DFT results

Q: What does r2SCAN+rVV10 give for K2TlNpCl6 (space group P2_1/c)?
A: The Np spin moment magnitude (with SOC) is 3.55 μB and the total ms (with SOC) is 3.88 μB per formula unit.